Computed values

Mn3CuF8 (space group P2/m, monoclinic)
functional: SevenNet-l3i5 (machine-learned potential)
average volume per atom: 13.1 A^3/atom

ordered Mg0.5Zn0.5O (space group P3m1, trigonal)
functional: r²SCAN
average volume per atom: 11.8 A^3/atom